According to rev-vdW-DF2, the surface reaction CH2CH(CH2)O_ads → CH2CH(CH)O_ads + H_ads on single-crystal Pt(111) (remark: not checked against measurements) has a reaction energy with each species adsorbed separately of 0.55 eV.